Simulation summary

* baddeleyite-type HfO2, molybdenum interstitial defect (Mo_i), charge -3, spin 1/2, about C1 symmetry, nucleus: Hf with 7 O at 2.04 to 2.25 Å, 4.4 Å from the atom with the most spin: DD-PBE0 on HSE06 geometries (remark: hardly checked against measurements for such a metal; this charge is never the stable one; the orbital term is left out, and may be large; the isotropic part lacks core polarization) ¹⁷⁷Hf isotropic hyperfine parameter a_iso 12.1 MHz, b(¹⁷⁷Hf) in A∥ = a + 2b 0.67 MHz